Calculated properties

gaseous GaCl2Br, name: bromodichlorogallium / binary-encounter-Bethe (BEB) theory on Hartree-Fock orbitals with an ωB97M-V threshold (remark: not checked against measurements) / Maxwell-averaged electron ionisation rate coefficient ⟨σv⟩ at T$_e$ = 2 eV: 1.9e-16 m³/s / Maxwell-averaged electron ionisation rate coefficient ⟨σv⟩ at T$_e$ = 3 eV: 2e-15 m³/s / Maxwell-averaged electron ionisation rate coefficient ⟨σv⟩ at T$_e$ = 5 eV: 1.5e-14 m³/s / Maxwell-averaged electron ionisation rate coefficient ⟨σv⟩ at T$_e$ = 10 eV: 8.4e-14 m³/s
gaseous SnCl2I, name: dichloroiodotin / binary-encounter-Bethe (BEB) theory on Hartree-Fock orbitals with an ωB97M-V threshold (remark: not checked against measurements) / Maxwell-averaged electron ionisation rate coefficient ⟨σv⟩ at T$_e$ = 2 eV: 4.5e-16 m³/s / Maxwell-averaged electron ionisation rate coefficient ⟨σv⟩ at T$_e$ = 3 eV: 3.7e-15 m³/s / Maxwell-averaged electron ionisation rate coefficient ⟨σv⟩ at T$_e$ = 5 eV: 2.4e-14 m³/s / Maxwell-averaged electron ionisation rate coefficient ⟨σv⟩ at T$_e$ = 10 eV: 1.2e-13 m³/s